{"compound": "Ge2SSe", "space_group": "P3m1", "system": "point defect Bi_Se, substituted fraction x = 1/9", "method": "r2SCAN-L", "near-Fermi-level density of states (DOS, window half-width ≈ 0.4 eV) [states/eV per atom]": 0.136}
{"compound": "Ba2ZnO2Cl2", "space_group": "C2/m", "system": "neutral Zn vacancy, 28-atom cell, from the pure elements", "method": "PBEsol", "E_form [eV]": 5.6}
{"compound": "CaLaRh2", "space_group": "P4/mmm", "system": "neutral point defect Rh_La, 32-atom supercell, elemental reference states", "method": "r2SCAN", "E_form [eV]": 2.9}
{"compound": "FeCo4Pd3B8", "space_group": "P1", "method": "PBEsol", "near-Fermi-level density of states (DOS, window half-width ≈ 0.4 eV) [states/eV per atom]": 0.386, "mixing enthalpy with respect to P21/c CoPdB2 and P21/c FeCoB2 [meV atom⁻¹]": -8.022}